Task: estimate the HSE06 result for Ga4CO4 in I-4.
Answer: volume 13 Å³/atom